Computed values

Calculations on gaseous CoI(CO)2 (name: dicarbonyliodocobalt) with ωB97X-D3(BJ) yield a Co-I distance of 2.449 Å, a Co-C distance (center to ligand) of 1.901 Å, a C-Co-C angle of 103 degrees and a C-Co-I angle of 129 degrees.

Calculations on gaseous CoI with PBE0-D3(BJ) (remark: spin-orbit coupling is treated only roughly) yield a Co-I distance (centre to ligand) of 2.386 Å, an intrinsic atomic orbital charge on the central Co of 0.48 e and a Bader charge on the central Co of 0.45 e.

With PBE0-D3(BJ), we obtain for gaseous CoI2 (remark: spin-orbit coupling is treated only roughly) a Co-I distance (centre to ligand) of 2.408 Å, an intrinsic atomic orbital charge on the central Co of 0.98 e and a Bader charge on the central Co of 0.85 e.